When a (101̄4) slab of Gd₂VO₂Se₂ [#166] is calculated with r2SCAN meta-GGA, the valence band maximum below the vacuum level is 3.87 eV. When a (0001) slab of Mg₃SiPo [#166] is calculated with r2SCAN+rVV10, the valence band maximum below the vacuum level is 5.02 eV. We ran r2SCAN meta-GGA on a (0001) slab of BiCdSbO₆ [#149] and found that its valence band maximum below the vacuum level is 7.64 eV. We ran r2SCAN meta-GGA on a (100) slab of ordered In₀.₂Al₀.₈N [#4] and found that its valence band maximum below the vacuum level is 5.41 eV. When a (010) slab of columbite-type magnesium metaniobate is calculated with r2SCAN meta-GGA, the valence band maximum below the vacuum level is 7.78 eV. We ran r2SCAN+U+rVV10 on a (001) slab of FeReO₅ [#85] and found that its valence band maximum below the vacuum level is 8.24 eV. We ran r2SCAN meta-GGA on a (001) slab of Ga₂SiO₅ [#15] and found that its valence band maximum below the vacuum level is 7.95 eV. We ran r2SCAN meta-GGA on a (101̄0) slab of Mg₂Sn₃O₈ [#186] and found that its valence band maximum below the vacuum level is 7.09 eV.